Simulation summary

* titanium iridium germanide (TiIrGe) [P-6m2, #187], point defect C_i⁰, 36-atom host supercell: DFT-PBEsol DOS near EF (about ±0.4 eV) 0.567 states/eV per atom
* SnGe9 [I-4m2], neutral Ge vacancy (site 1 of 5), 30-atom cell: DFT-PBEsol DOS near EF (about ±0.4 eV) 0.235 states/eV per atom
* Sr2Au4InSn3 [P-4m2], Mg substituting for In, 1 in 4: DFT-HSE06 DOS near EF (about ±0.4 eV) 0.334 states/eV per atom
* strontium magnesium tin silicide (SrMg2SnSi) [I4mm, #107], point defect Sb_Sn, 1 of 5 replaced: optB88-vdW DOS near EF (about ±0.4 eV) 0.306 states/eV per atom
* HgGeSe [P3m1, #156], point defect Ga_Hg, dopant: Ga, 25%: DFT (LDA) DOS near EF (about ±0.4 eV) 0.292 states/eV per atom
* ordered Ta0.75Nb0.25W [Pmmm, #47], point defect V_Ta⁰ (site 1 of 2), 32-atom host supercell: DFT-PBEsol DOS near EF (about ±0.4 eV) 0.777 states/eV per atom
* alpha′-Ag3In [Pm-3m], V substituting for Ag, 1 in 24: DFT-HSE06 DOS near EF (about ±0.4 eV) 0.309 states/eV per atom, spin polarization P close to the Fermi level 4.76 %, total spin moment per cell 2.967 μB, maximum local spin moment 3.011 μB
* Pd7ZnAs2Te2 [I4/mmm], neutral Pd vacancy (6-fold site), 24-atom cell: DFT-HSE06 DOS near EF (about ±0.4 eV) 0.380 states/eV per atom
* Co2Ni2PdPt5Cu6 [P1, #1]: DFT (LDA) DOS near EF (about ±0.4 eV) 1.057 states/eV per atom, spin polarization P close to the Fermi level -30.80 %, maximum local spin moment 1.716 μB
* CuZnAs [Cmc21]: r²SCAN+D3(BJ)-ATM DOS near EF (about ±0.4 eV) 0.069 states/eV per atom
* zirconium chromium phosphide (ZrCr6P4) [P-6m2, #187]: DFT-PBEsol DOS near EF (about ±0.4 eV) 1.086 states/eV per atom
* Pd-Cu-In compound PdCuIn4 [P4/mmm, #123]: HSE12s (remark: doubtful) DOS near EF (about ±0.4 eV) 0.317 states/eV per atom
* iridium indium selenide (Ir4InSe8) [I-4m2, #119], point defect In_Se⁰ (3-fold site), 26-atom host supercell: DFT-PBEsol DOS near EF (about ±0.4 eV) 0.254 states/eV per atom
* Pt-Pd compound Pt2Pd [I4/mmm, #139], point defect V_Pd⁰, 27-atom host supercell: HSE12 DOS near EF (about ±0.4 eV) 0.912 states/eV per atom
* Au-Al compound Au4Al [I4/m, #87], point defect Al_Au⁰, 25-atom host supercell: WC DOS near EF (about ±0.4 eV) 0.263 states/eV per atom
* NiAs-type TiSe [P63/mmc, #194], Ti-site vanadium, 1 of 18 replaced: DFT-r2SCAN DOS near EF (about ±0.4 eV) 0.692 states/eV per atom
* Fe-Ni compound Fe2Ni5 [R-3m, #166], point defect Au_Ni (next to 12 Ni), dopant: Au, 20%: DFT-r2SCAN DOS near EF (about ±0.4 eV) 0.943 states/eV per atom, spin polarization P close to the Fermi level -70.18 %, total spin moment per cell 8.774 μB, maximum local spin moment 3.057 μB
* lanthanum rhodium silver arsenide (La2Rh4AgAs3) [P-4m2, #115], point defect V_Rh⁰ (site 1 of 3), 30-atom host supercell: DFT-HSE06 DOS near EF (about ±0.4 eV) 0.357 states/eV per atom
* Ir-Ni compound Ir3Ni [P4/mmm, #123]: DFT-r2SCAN DOS near EF (about ±0.4 eV) 1.042 states/eV per atom
* V-Ni-Au compound V2NiAu [P4/mmm, #123], point defect Vac_V⁰, 32-atom host supercell: DFT-r2SCAN DOS near EF (about ±0.4 eV) 0.976 states/eV per atom
* strontium yttrium platinum phosphide (SrYPt2P2) [P-3m1, #164], point defect S_P, 1 of 8 replaced: BEEF-vdW DOS near EF (about ±0.4 eV) 0.278 states/eV per atom
* Y6CuSe3S2 [C2/m], N substituting for S, 1 in 8: DFT-HSE06 DOS near EF (about ±0.4 eV) 0.332 states/eV per atom
* SrSiS3 [Pm-3m, #221]: WC DOS near EF (about ±0.4 eV) 0.404 states/eV per atom
* TaSn2S4Se2 [P1], neutral Sn vacancy (next to 3 S and 3 Se), 36-atom cell: DFT (LDA) DOS near EF (about ±0.4 eV) 0.240 states/eV per atom